rev-vdW-DF2 gives the band of the bend of OH bonded to Si (mixed with the rock of CH3 bonded to C; antisymmetric N-C stretch of CH2 bonded to C and N; the higher in wavenumber of 2 such; one mode per cell) at the reacting site after the step O-SiMe3* + SiH2(NEt2)2 → O-SiH2(NEt2)* + SiMe3(NEt2) (earlier: SiMe3(NMe2) binds at O-H and loses NMe2 as HNMe2) on hydroxylated (101) face of α-cristobalite SiO₂ with 4.9 OH nm⁻² present as single silanols (1.6 nm² cell) (remark: not checked against measurements; the product may have lower forms) an infrared intensity (per cell, field normal to the surface) of 1.3 km/mol.